Relaxed structures from a DFT study of Cu at the Σ3 (112)[1-10] symmetric tilt grain boundary in bcc Ta

They can include metastable forms and reference structures, such as a clean host or a free molecule. Learned potentials proposed many of the starting structures, and made any amorphous part.

A periodic cell (CuTa107), relaxed in r2SCAN with the first 12 atoms held:
108
Lattice="9.3474 0 0 4.6737 8.5862 0 0 0 24.359" pbc="T T T"
Ta 1.168 1.592 0.673
Ta 5.842 1.592 0.673
Ta 5.842 4.454 0.673
Ta 10.516 4.454 0.673
Ta 5.842 7.316 0.673
Ta 10.516 7.316 0.673
Ta 3.505 0.161 23.686
Ta 8.179 0.161 23.686
Ta 3.506 3.023 23.686
Ta 8.179 3.023 23.686
Ta 3.506 5.885 23.686
Ta 8.179 5.885 23.686
Ta 3.504 0.751 2.079
Ta 8.178 0.754 2.076
Ta 3.506 3.613 2.082
Ta 8.179 3.615 2.08
Ta 8.179 6.475 2.084
Ta 12.853 6.475 2.085
Ta 5.843 2.672 3.394
Ta 10.516 2.671 3.394
Ta 5.842 5.534 3.394
Ta 10.517 5.535 3.394
Ta 5.839 8.397 3.389
Ta 10.518 8.397 3.388
Ta 3.507 1.706 4.749
Ta 8.18 1.717 4.741
Ta 3.508 4.581 4.735
Ta 8.181 7.433 4.74
Ta 8.182 4.573 4.751
Ta 12.854 7.443 4.752
Ta 1.17 0.762 6.099
Ta 5.847 0.762 6.1
Ta 5.843 3.623 6.113
Ta 10.522 3.624 6.114
Ta 5.855 6.491 6.105
Ta 10.509 6.492 6.103
Ta 3.51 2.67 7.425
Ta 3.509 5.507 7.449
Ta 8.184 8.401 7.426
Ta 8.184 2.687 7.453
Ta 8.184 5.559 7.471
Ta 12.858 8.408 7.455
Ta 1.18 1.715 8.79
Ta 5.845 1.718 8.79
Ta 5.855 4.579 8.811
Ta 10.513 4.577 8.811
Ta 5.834 7.437 8.776
Ta 10.536 7.438 8.776
Cu 3.514 0.834 9.983
Ta 8.185 0.77 10.096
Ta 3.511 3.61 10.088
Ta 8.185 3.641 10.104
Ta 12.859 6.496 10.098
Ta 8.185 6.61 10.147
Ta 5.85 2.761 11.511
Ta 10.52 2.762 11.513
Ta 5.849 5.628 11.506
Ta 10.522 5.629 11.506
Ta 5.879 8.486 11.461
Ta 10.492 8.486 11.463
Ta 3.51 1.236 12.768
Ta 8.184 1.281 12.834
Ta 3.509 4.156 12.815
Ta 12.857 7.04 12.832
Ta 8.184 4.124 12.872
Ta 8.183 6.932 12.919
Ta 1.203 2.119 14.223
Ta 5.814 2.119 14.222
Ta 5.844 4.985 14.241
Ta 10.522 4.986 14.242
Ta 5.85 7.855 14.22
Ta 10.517 7.855 14.22
Ta 3.51 0.231 15.529
Ta 8.184 0.213 15.547
Ta 3.51 3.097 15.537
Ta 8.183 3.068 15.559
Ta 8.184 5.933 15.58
Ta 3.51 5.951 15.559
Ta 1.175 1.191 16.897
Ta 5.84 1.191 16.897
Ta 5.841 4.05 16.908
Ta 10.523 4.05 16.908
Ta 5.842 6.916 16.906
Ta 10.522 6.916 16.906
Ta 3.507 2.148 18.255
Ta 8.18 2.147 18.256
Ta 3.507 5.008 18.265
Ta 8.18 5.009 18.262
Ta 8.18 7.875 18.253
Ta 12.853 7.868 18.258
Ta 1.169 0.245 19.61
Ta 5.841 0.244 19.61
Ta 5.841 3.105 19.613
Ta 10.516 3.105 19.613
Ta 5.843 5.969 19.617
Ta 10.515 5.969 19.618
Ta 3.503 1.213 20.964
Ta 8.177 1.212 20.961
Ta 3.503 4.074 20.969
Ta 8.177 4.075 20.966
Ta 8.178 6.937 20.969
Ta 12.851 6.936 20.968
Ta 5.841 2.165 22.278
Ta 10.515 2.165 22.278
Ta 5.841 5.027 22.281
Ta 10.515 5.027 22.282
Ta 5.841 7.889 22.279
Ta 10.515 7.889 22.279

A periodic cell (CuTa107), relaxed in r2SCAN with the first 12 atoms held:
108
Lattice="9.3474 0 0 4.6737 8.5862 0 0 0 24.359" pbc="T T T"
Ta 1.168 1.592 0.673
Ta 5.842 1.592 0.673
Ta 5.842 4.454 0.673
Ta 10.516 4.454 0.673
Ta 5.842 7.316 0.673
Ta 10.516 7.316 0.673
Ta 3.505 0.161 23.686
Ta 8.179 0.161 23.686
Ta 3.506 3.023 23.686
Ta 8.179 3.023 23.686
Ta 3.506 5.885 23.686
Ta 8.179 5.885 23.686
Ta 3.505 0.734 2.078
Ta 8.178 0.734 2.078
Ta 3.504 3.595 2.081
Ta 8.179 3.595 2.081
Ta 8.178 6.457 2.079
Ta 12.852 6.457 2.079
Ta 5.842 2.645 3.394
Ta 10.515 2.644 3.394
Ta 5.841 5.505 3.394
Ta 10.515 5.504 3.392
Ta 5.842 8.366 3.394
Ta 10.516 8.368 3.396
Ta 3.505 1.677 4.744
Ta 8.181 1.677 4.743
Ta 3.505 4.537 4.748
Ta 8.181 4.538 4.749
Ta 8.182 7.401 4.746
Ta 12.853 7.401 4.747
Ta 1.171 0.71 6.103
Ta 5.845 0.716 6.1
Ta 5.844 3.58 6.101
Ta 10.518 3.568 6.108
Ta 5.846 6.437 6.105
Ta 10.518 6.442 6.088
Ta 3.508 2.615 7.462
Ta 8.183 2.616 7.46
Ta 3.501 5.472 7.469
Ta 8.19 5.473 7.47
Ta 8.182 8.338 7.454
Ta 12.857 8.338 7.453
Ta 1.173 1.651 8.794
Ta 5.848 1.661 8.811
Ta 5.846 4.516 8.794
Ta 10.521 4.523 8.807
Ta 5.847 7.38 8.809
Ta 10.521 7.352 8.798
Ta 3.538 0.688 10.096
Ta 8.156 0.689 10.097
Ta 3.497 3.547 10.109
Ta 8.197 3.547 10.108
Ta 3.495 6.405 10.133
Ta 8.199 6.406 10.134
Cu 10.519 2.707 11.408
Ta 5.848 2.717 11.515
Ta 10.521 5.537 11.543
Ta 5.846 5.584 11.504
Ta 10.522 8.433 11.515
Ta 5.847 8.479 11.484
Ta 3.487 1.315 12.811
Ta 8.204 1.315 12.813
Ta 3.479 4.181 12.844
Ta 8.211 4.182 12.845
Ta 8.18 7.046 12.852
Ta 12.859 7.046 12.851
Ta 5.847 2.177 14.241
Ta 10.521 2.244 14.162
Ta 5.846 5.04 14.242
Ta 5.845 7.937 14.221
Ta 10.519 5.093 14.306
Ta 10.521 7.913 14.265
Ta 3.497 0.289 15.548
Ta 8.199 0.289 15.549
Ta 3.493 3.134 15.532
Ta 8.2 3.133 15.532
Ta 3.527 6.005 15.564
Ta 8.166 6.004 15.564
Ta 5.846 1.241 16.899
Ta 1.173 1.252 16.895
Ta 5.845 4.101 16.894
Ta 10.519 4.096 16.914
Ta 5.846 6.971 16.908
Ta 10.519 6.965 16.923
Ta 3.503 2.192 18.249
Ta 8.185 2.192 18.25
Ta 3.511 5.056 18.261
Ta 8.176 5.056 18.261
Ta 8.175 7.92 18.26
Ta 12.861 7.919 18.259
Ta 1.168 0.276 19.616
Ta 5.843 0.278 19.603
Ta 5.843 3.139 19.604
Ta 10.516 3.14 19.61
Ta 5.842 5.999 19.615
Ta 10.516 6.003 19.617
Ta 3.506 1.236 20.964
Ta 8.176 1.237 20.965
Ta 3.506 4.099 20.965
Ta 8.176 4.099 20.964
Ta 8.176 6.962 20.969
Ta 12.853 6.962 20.969
Ta 5.842 2.181 22.276
Ta 10.516 2.18 22.279
Ta 5.842 5.042 22.281
Ta 10.515 5.043 22.278
Ta 5.842 7.904 22.282
Ta 10.515 7.905 22.279

A periodic cell (CuTa107), relaxed in r2SCAN with the first 12 atoms held:
108
Lattice="9.3474 0 0 4.6737 8.5862 0 0 0 24.359" pbc="T T T"
Ta 1.168 1.592 0.673
Ta 5.842 1.592 0.673
Ta 5.842 4.454 0.673
Ta 10.516 4.454 0.673
Ta 5.842 7.316 0.673
Ta 10.516 7.316 0.673
Ta 3.505 0.161 23.686
Ta 8.179 0.161 23.686
Ta 3.506 3.023 23.686
Ta 8.179 3.023 23.686
Ta 3.506 5.885 23.686
Ta 8.179 5.885 23.686
Ta 3.503 0.739 2.081
Ta 8.18 0.738 2.081
Ta 3.505 3.599 2.081
Ta 8.179 3.598 2.082
Ta 8.178 6.464 2.079
Ta 12.853 6.463 2.079
Ta 10.516 2.644 3.401
Ta 5.842 2.65 3.392
Ta 5.842 5.511 3.4
Ta 10.515 5.513 3.377
Ta 5.842 8.376 3.398
Ta 10.515 8.376 3.394
Ta 8.173 7.414 4.742
Ta 12.861 7.412 4.743
Ta 3.507 1.685 4.754
Ta 8.181 1.684 4.753
Ta 3.502 4.543 4.754
Ta 8.185 4.544 4.754
Ta 1.172 0.748 6.119
Ta 5.845 0.727 6.1
Ta 5.844 3.591 6.093
Ta 10.518 3.595 6.077
Ta 10.517 6.426 6.082
Ta 5.844 6.468 6.104
Ta 3.498 2.637 7.448
Ta 8.193 2.634 7.449
Ta 3.511 5.497 7.447
Ta 8.178 5.495 7.447
Ta 8.196 8.347 7.427
Ta 12.84 8.347 7.427
Cu 1.173 1.704 8.803
Ta 5.847 1.678 8.783
Ta 5.846 4.538 8.782
Ta 10.521 4.524 8.784
Ta 5.847 7.425 8.782
Ta 10.521 7.402 8.787
Ta 3.509 0.733 10.064
Ta 8.184 0.731 10.064
Ta 3.504 3.593 10.102
Ta 8.192 3.593 10.102
Ta 8.187 6.459 10.087
Ta 12.856 6.457 10.088
Ta 10.52 2.737 11.49
Ta 5.847 2.751 11.479
Ta 5.848 5.644 11.492
Ta 10.521 5.592 11.483
Ta 5.847 8.47 11.494
Ta 10.52 8.472 11.491
Ta 3.5 1.319 12.817
Ta 8.189 1.318 12.815
Ta 3.51 4.179 12.822
Ta 8.18 4.179 12.823
Ta 8.187 7.044 12.83
Ta 12.85 7.043 12.831
Ta 5.845 2.169 14.228
Ta 10.518 2.178 14.234
Ta 5.845 5.035 14.234
Ta 10.519 5.034 14.238
Ta 5.845 7.902 14.231
Ta 10.519 7.894 14.239
Ta 3.509 0.261 15.547
Ta 8.181 0.262 15.547
Ta 3.51 3.123 15.547
Ta 8.18 3.123 15.548
Ta 3.512 5.984 15.553
Ta 8.179 5.984 15.553
Ta 1.171 1.225 16.898
Ta 5.844 1.225 16.901
Ta 5.844 4.087 16.903
Ta 10.518 4.085 16.903
Ta 5.844 6.95 16.904
Ta 10.518 6.945 16.902
Ta 3.507 2.175 18.256
Ta 8.18 2.175 18.256
Ta 3.507 5.037 18.258
Ta 8.181 5.037 18.258
Ta 8.18 7.899 18.258
Ta 12.854 7.899 18.257
Ta 1.168 0.266 19.61
Ta 5.842 0.266 19.612
Ta 5.842 3.128 19.611
Ta 10.516 3.126 19.611
Ta 5.843 5.991 19.613
Ta 10.516 5.989 19.613
Ta 3.503 1.228 20.965
Ta 8.177 1.228 20.964
Ta 3.504 4.091 20.965
Ta 8.177 4.09 20.965
Ta 8.179 6.952 20.965
Ta 12.85 6.953 20.966
Ta 5.841 2.175 22.28
Ta 10.515 2.174 22.279
Ta 5.842 5.037 22.281
Ta 10.516 5.036 22.28
Ta 5.842 7.898 22.278
Ta 10.515 7.899 22.278

A slab (CuTa107, net moment 6.3 μB), relaxed in r2SCAN with the first 12 atoms held:
108
Lattice="9.3474 0 0 4.6737 8.5862 0 0 0 35.62" pbc="T T F"
Ta 3.502 0.194 18.485
Ta 8.176 0.194 18.485
Ta 3.503 3.056 18.485
Ta 8.176 3.056 18.485
Ta 3.503 5.918 18.485
Ta 8.176 5.918 18.485
Ta 1.166 1.617 19.835
Ta 5.839 1.617 19.835
Ta 5.839 4.479 19.835
Ta 10.513 4.479 19.835
Ta 5.839 7.341 19.835
Ta 10.513 7.341 19.835
Ta 1.169 0.148 6.499
Ta 5.843 0.148 6.499
Ta 5.844 3.01 6.499
Ta 10.518 3.01 6.499
Ta 5.845 5.872 6.499
Ta 10.518 5.872 6.499
Ta 3.507 1.323 7.645
Ta 8.181 1.323 7.645
Ta 3.507 4.185 7.645
Ta 8.181 4.186 7.645
Ta 8.181 7.047 7.645
Ta 12.855 7.047 7.645
Ta 5.844 2.19 9.023
Ta 10.518 2.19 9.023
Ta 5.844 5.052 9.023
Ta 10.518 5.052 9.023
Ta 5.844 7.914 9.023
Ta 10.518 7.914 9.023
Ta 3.506 0.295 10.377
Ta 8.179 0.296 10.377
Ta 3.506 3.158 10.377
Ta 8.179 3.158 10.377
Ta 3.506 6.02 10.377
Ta 8.179 6.02 10.377
Ta 1.167 1.265 11.707
Ta 5.841 1.264 11.707
Ta 5.841 4.127 11.707
Ta 10.515 4.127 11.707
Ta 5.841 6.989 11.707
Ta 10.515 6.989 11.707
Ta 3.504 2.214 13.064
Ta 8.178 2.214 13.064
Ta 3.504 5.076 13.063
Ta 8.178 5.076 13.064
Ta 8.178 7.938 13.064
Ta 12.851 7.938 13.064
Ta 1.166 0.297 14.421
Ta 5.839 0.297 14.421
Ta 5.84 3.159 14.421
Ta 10.513 3.159 14.421
Ta 5.839 6.021 14.421
Ta 10.513 6.021 14.421
Ta 3.502 1.266 15.768
Ta 8.176 1.265 15.769
Ta 3.502 4.128 15.768
Ta 8.176 4.128 15.768
Ta 8.175 6.989 15.769
Ta 12.849 6.99 15.769
Ta 5.838 2.214 17.082
Ta 10.513 2.214 17.082
Ta 5.839 5.075 17.082
Ta 10.513 5.075 17.082
Ta 5.839 7.938 17.083
Ta 10.512 7.938 17.083
Ta 3.501 0.755 21.235
Ta 8.175 0.753 21.236
Ta 3.501 3.616 21.236
Ta 8.175 3.612 21.233
Ta 8.175 6.474 21.235
Ta 12.848 6.478 21.233
Ta 5.834 5.533 22.544
Ta 10.513 5.533 22.544
Ta 5.835 2.667 22.555
Ta 10.513 2.667 22.555
Ta 5.838 8.398 22.552
Ta 10.51 8.398 22.553
Ta 3.5 1.697 23.916
Ta 8.173 1.705 23.914
Ta 3.5 4.574 23.884
Ta 8.174 4.562 23.904
Ta 8.173 7.427 23.891
Ta 12.847 7.43 23.909
Ta 5.833 3.598 25.247
Ta 10.514 3.598 25.247
Ta 5.847 6.466 25.237
Ta 10.501 6.466 25.237
Ta 1.171 0.731 25.269
Ta 5.829 0.731 25.27
Ta 3.501 2.642 26.582
Ta 8.175 2.635 26.601
Ta 3.501 5.475 26.588
Ta 8.175 5.483 26.586
Ta 8.174 8.279 26.614
Ta 12.85 8.363 26.585
Ta 5.802 7.455 27.943
Ta 10.549 7.456 27.942
Ta 1.145 1.744 27.971
Ta 5.857 1.745 27.971
Ta 5.862 4.623 27.973
Ta 10.489 4.624 27.972
Cu 3.503 0.618 28.931
Ta 3.502 3.54 29.02
Ta 8.173 0.633 29.106
Ta 8.178 3.471 29.134
Ta 3.502 6.328 29.128
Ta 8.174 6.357 29.082

A slab (CuTa108, net moment 3.8 μB), relaxed in r2SCAN with the first 12 atoms held:
109
Lattice="9.3474 0 0 4.6737 8.5862 0 0 0 35.62" pbc="T T F"
Ta 3.502 0.194 18.485
Ta 8.176 0.194 18.485
Ta 3.503 3.056 18.485
Ta 8.176 3.056 18.485
Ta 3.503 5.918 18.485
Ta 8.176 5.918 18.485
Ta 1.166 1.617 19.835
Ta 5.839 1.617 19.835
Ta 5.839 4.479 19.835
Ta 10.513 4.479 19.835
Ta 5.839 7.341 19.835
Ta 10.513 7.341 19.835
Ta 1.17 0.148 6.499
Ta 5.844 0.148 6.499
Ta 5.844 3.01 6.498
Ta 10.518 3.01 6.498
Ta 5.844 5.872 6.498
Ta 10.518 5.872 6.498
Ta 3.507 1.323 7.645
Ta 8.181 1.323 7.645
Ta 3.507 4.185 7.645
Ta 8.181 4.185 7.645
Ta 8.181 7.047 7.645
Ta 12.855 7.047 7.645
Ta 5.844 2.19 9.023
Ta 10.518 2.19 9.022
Ta 5.844 5.052 9.022
Ta 10.518 5.052 9.022
Ta 5.844 7.914 9.023
Ta 10.518 7.914 9.023
Ta 3.506 0.295 10.377
Ta 8.179 0.295 10.377
Ta 3.506 3.157 10.377
Ta 8.179 3.157 10.377
Ta 3.506 6.019 10.377
Ta 8.179 6.019 10.377
Ta 1.167 1.265 11.707
Ta 5.841 1.265 11.707
Ta 5.841 4.127 11.706
Ta 10.515 4.127 11.707
Ta 5.841 6.989 11.706
Ta 10.515 6.989 11.706
Ta 3.503 2.214 13.064
Ta 8.178 2.214 13.064
Ta 3.504 5.076 13.063
Ta 8.177 5.076 13.063
Ta 8.178 7.938 13.064
Ta 12.851 7.938 13.064
Ta 1.165 0.296 14.421
Ta 5.839 0.296 14.421
Ta 5.839 3.159 14.42
Ta 10.513 3.159 14.421
Ta 5.839 6.021 14.42
Ta 10.513 6.021 14.421
Ta 3.502 1.265 15.769
Ta 8.175 1.265 15.769
Ta 3.501 4.128 15.768
Ta 8.176 4.128 15.768
Ta 8.175 6.989 15.768
Ta 12.85 6.989 15.768
Ta 5.839 2.213 17.081
Ta 10.513 2.213 17.082
Ta 5.839 5.075 17.082
Ta 10.512 5.075 17.082
Ta 5.839 7.936 17.082
Ta 10.513 7.938 17.082
Ta 3.504 0.752 21.234
Ta 8.172 0.752 21.234
Ta 3.5 3.614 21.23
Ta 8.176 3.615 21.23
Ta 8.178 6.476 21.237
Ta 12.845 6.476 21.237
Ta 5.837 2.669 22.547
Ta 10.51 2.669 22.547
Ta 5.837 5.531 22.549
Ta 5.837 8.391 22.539
Ta 10.51 8.392 22.548
Ta 10.511 5.529 22.56
Ta 3.511 1.707 23.901
Ta 8.161 1.707 23.901
Ta 3.496 4.568 23.912
Ta 8.175 4.568 23.912
Ta 8.178 7.432 23.909
Ta 12.842 7.433 23.909
Ta 1.162 0.718 25.178
Ta 5.835 3.602 25.222
Ta 10.509 6.459 25.244
Ta 5.835 0.737 25.265
Ta 10.51 3.607 25.256
Ta 5.836 6.461 25.252
Ta 3.515 2.638 26.597
Ta 8.158 2.637 26.597
Ta 3.496 5.498 26.602
Ta 8.176 5.499 26.602
Ta 8.185 8.36 26.625
Ta 12.836 8.361 26.624
Ta 1.16 1.707 27.796
Ta 5.836 4.617 27.91
Ta 10.51 7.456 27.939
Ta 5.835 1.73 28.03
Ta 5.837 7.47 27.99
Ta 10.511 4.622 28.077
Ta 3.309 0.677 29.148
Ta 8.356 0.678 29.147
Ta 8.266 6.299 29.124
Ta 12.757 6.3 29.123
Ta 3.667 3.434 29.192
Ta 8.006 3.434 29.192
Cu 10.51 2.712 30.086

A slab (CuTa107, net moment 1.5 μB), relaxed in r2SCAN with the first 12 atoms held:
108
Lattice="9.3474 0 0 4.6737 8.5862 0 0 0 35.62" pbc="T T F"
Ta 3.502 0.194 18.485
Ta 8.176 0.194 18.485
Ta 3.503 3.056 18.485
Ta 8.176 3.056 18.485
Ta 3.503 5.918 18.485
Ta 8.176 5.918 18.485
Ta 1.166 1.617 19.835
Ta 5.839 1.617 19.835
Ta 5.839 4.479 19.835
Ta 10.513 4.479 19.835
Ta 5.839 7.341 19.835
Ta 10.513 7.341 19.835
Cu 3.506 2.271 5.523
Ta 6.003 2.991 6.431
Ta 10.357 2.99 6.432
Ta 1.344 0.225 6.47
Ta 5.66 0.227 6.469
Ta 5.76 5.855 6.495
Ta 10.602 5.856 6.495
Ta 3.508 4.191 7.542
Ta 8.18 1.299 7.584
Ta 8.181 7.041 7.624
Ta 8.18 4.189 7.696
Ta 12.855 7.027 7.667
Ta 3.504 1.276 7.809
Ta 5.859 2.198 9.022
Ta 10.502 2.197 9.023
Ta 5.84 5.059 9.018
Ta 10.52 5.059 9.018
Ta 5.832 7.923 8.997
Ta 10.529 7.922 8.995
Ta 3.505 0.279 10.434
Ta 8.179 0.298 10.355
Ta 3.506 3.168 10.361
Ta 8.179 3.16 10.392
Ta 3.506 6.02 10.371
Ta 8.18 6.021 10.367
Ta 1.155 1.264 11.711
Ta 5.856 1.264 11.711
Ta 5.839 4.126 11.7
Ta 10.519 4.126 11.7
Ta 5.839 6.99 11.706
Ta 10.519 6.99 11.705
Ta 3.505 2.215 13.062
Ta 8.179 2.212 13.065
Ta 3.505 5.072 13.05
Ta 8.179 5.075 13.061
Ta 8.179 7.935 13.072
Ta 12.852 7.937 13.065
Ta 1.165 0.298 14.42
Ta 5.842 0.298 14.42
Ta 5.84 3.16 14.422
Ta 10.515 3.16 14.421
Ta 5.838 6.022 14.417
Ta 10.517 6.022 14.416
Ta 3.503 1.267 15.769
Ta 8.176 1.264 15.77
Ta 3.503 4.127 15.765
Ta 8.177 4.128 15.768
Ta 8.176 6.988 15.768
Ta 12.85 6.989 15.772
Ta 5.838 2.215 17.082
Ta 10.514 2.215 17.081
Ta 5.84 5.075 17.079
Ta 10.513 5.075 17.08
Ta 5.84 7.938 17.082
Ta 10.512 7.938 17.082
Ta 3.501 0.753 21.237
Ta 8.175 0.755 21.237
Ta 3.501 3.615 21.227
Ta 8.175 3.615 21.229
Ta 8.175 6.478 21.245
Ta 12.848 6.482 21.231
Ta 5.835 2.665 22.548
Ta 10.514 2.665 22.548
Ta 5.838 5.535 22.542
Ta 10.51 5.536 22.541
Ta 5.845 8.396 22.561
Ta 10.504 8.396 22.562
Ta 3.501 1.699 23.904
Ta 8.174 1.696 23.908
Ta 3.5 4.561 23.86
Ta 8.174 4.571 23.897
Ta 8.173 7.447 23.94
Ta 12.847 7.422 23.905
Ta 5.836 3.588 25.229
Ta 10.514 3.589 25.229
Ta 5.85 6.461 25.234
Ta 10.5 6.462 25.235
Ta 1.187 0.722 25.275
Ta 5.816 0.722 25.276
Ta 8.176 2.615 26.571
Ta 3.503 2.652 26.584
Ta 3.502 5.473 26.575
Ta 8.176 5.463 26.561
Ta 12.85 8.363 26.561
Ta 8.176 8.319 26.804
Ta 1.164 1.713 27.929
Ta 5.84 1.713 27.93
Ta 5.87 4.585 27.939
Ta 10.483 4.586 27.937
Ta 5.761 7.405 27.931
Ta 10.59 7.404 27.933
Ta 3.503 3.62 28.985
Ta 8.171 6.302 29.032
Ta 8.174 0.647 29.082
Ta 8.179 3.449 29.113
Ta 3.504 6.34 29.134

A slab (Ta108, net moment 2.5 μB), relaxed in r2SCAN with the first 12 atoms held:
108
Lattice="9.3474 0 0 4.6737 8.5862 0 0 0 35.62" pbc="T T F"
Ta 3.502 0.194 18.485
Ta 8.176 0.194 18.485
Ta 3.503 3.056 18.485
Ta 8.176 3.056 18.485
Ta 3.503 5.918 18.485
Ta 8.176 5.918 18.485
Ta 1.166 1.617 19.835
Ta 5.839 1.617 19.835
Ta 5.839 4.479 19.835
Ta 10.513 4.479 19.835
Ta 5.839 7.341 19.835
Ta 10.513 7.341 19.835
Ta 3.505 2.259 5.443
Ta 5.897 3.002 6.416
Ta 10.462 3.005 6.42
Ta 1.303 0.202 6.453
Ta 5.711 0.202 6.453
Ta 5.769 5.862 6.493
Ta 10.598 5.864 6.49
Ta 8.181 1.296 7.609
Ta 3.509 4.177 7.564
Ta 8.182 6.986 7.615
Ta 12.857 7.073 7.641
Ta 8.18 4.173 7.673
Ta 3.507 1.246 7.821
Ta 5.865 2.196 9.027
Ta 10.496 2.195 9.027
Ta 5.85 5.06 9.027
Ta 10.511 5.06 9.025
Ta 5.832 7.905 8.998
Ta 10.529 7.905 8.998
Ta 3.506 0.286 10.41
Ta 8.179 0.286 10.369
Ta 3.506 3.178 10.373
Ta 8.179 3.154 10.379
Ta 3.506 6.021 10.351
Ta 8.18 6.019 10.35
Ta 1.158 1.26 11.708
Ta 5.851 1.26 11.708
Ta 5.845 4.122 11.706
Ta 10.511 4.123 11.706
Ta 5.841 6.985 11.71
Ta 10.516 6.985 11.709
Ta 3.505 5.069 13.047
Ta 3.505 2.208 13.062
Ta 8.178 2.206 13.064
Ta 8.178 5.071 13.057
Ta 8.178 7.932 13.08
Ta 12.852 7.933 13.071
Ta 1.163 0.295 14.419
Ta 5.842 0.295 14.419
Ta 5.841 3.157 14.423
Ta 10.513 3.156 14.422
Ta 5.839 6.019 14.415
Ta 10.514 6.018 14.414
Ta 3.502 1.264 15.766
Ta 8.176 1.259 15.772
Ta 3.502 4.124 15.765
Ta 8.176 4.123 15.769
Ta 8.176 6.985 15.772
Ta 12.849 6.984 15.77
Ta 5.837 2.21 17.082
Ta 10.514 2.21 17.082
Ta 5.839 5.071 17.081
Ta 10.513 5.072 17.081
Ta 5.839 7.933 17.083
Ta 10.512 7.934 17.083
Ta 3.501 0.753 21.237
Ta 8.175 0.755 21.238
Ta 3.501 3.616 21.227
Ta 8.175 3.614 21.229
Ta 8.175 6.477 21.245
Ta 12.848 6.482 21.232
Ta 5.835 2.665 22.548
Ta 10.514 2.666 22.548
Ta 5.838 5.535 22.542
Ta 10.51 5.536 22.541
Ta 5.845 8.396 22.561
Ta 10.503 8.396 22.562
Ta 3.501 1.7 23.904
Ta 8.174 1.697 23.909
Ta 3.5 4.562 23.86
Ta 8.174 4.571 23.898
Ta 8.173 7.448 23.94
Ta 12.847 7.423 23.906
Ta 5.836 3.588 25.229
Ta 10.514 3.589 25.23
Ta 5.849 6.462 25.234
Ta 10.499 6.463 25.235
Ta 1.187 0.723 25.275
Ta 5.815 0.722 25.276
Ta 8.176 2.615 26.572
Ta 3.503 2.652 26.585
Ta 3.502 5.473 26.575
Ta 8.176 5.464 26.561
Ta 12.85 8.363 26.561
Ta 8.176 8.32 26.804
Ta 1.164 1.713 27.93
Ta 5.839 1.714 27.93
Ta 5.869 4.586 27.939
Ta 10.483 4.587 27.938
Ta 5.761 7.406 27.931
Ta 10.59 7.405 27.933
Ta 3.503 3.621 28.985
Ta 8.171 6.304 29.032
Ta 8.174 0.648 29.081
Ta 8.179 3.451 29.113
Ta 3.504 6.34 29.134
